Calculated properties

Within PET-OMat-S+D3(BJ) (machine-learned potential), InBNAs [P-6m2] (remark: without LO-TO splitting) is found to have a highest optical phonon frequency at Γ of 693 1/cm. WZ indium(III) arsenide (+2% biaxial (0001) strain at constant perpendicular cell length) was studied in DFT-PBE, where its lowest zone-centre optic mode frequency (negative when imaginary) equals 42.56 1/cm. pyrite-type ruthenium disulphide [Pa-3] ((001)-plane biaxial strain: -1.5%) was studied in PET-OMat-S (machine-learned potential), where its energy difference ΔE with respect to the unstrained lattice equals 9.181 meV/atom and its ⟨σ∥⟩ (tension positive) equals -6.674 GPa. Ti5VSn3 [P63/mcm] was studied in DFT-PBE, where its average volume per atom equals 18.1 A^3/atom.